First-principles data

At the rev-vdW-DF2 level, In2Ga2SSe3 (Pm) (-3.6% biaxial strain in the (001) plane, other dimensions held) shows a hole mass (harmonic mean over directions) of 0.255 m_e, an energy relative to the unstrained cell of 22.80 meV/atom and a mean in-plane stress, positive in tension of -4.029 GPa.